At the r2SCAN+rVV10 level, tetragonal BaAuGaSe3 (P4cc, no. 103) shows a ΔE_f of -1.2 eV atom⁻¹.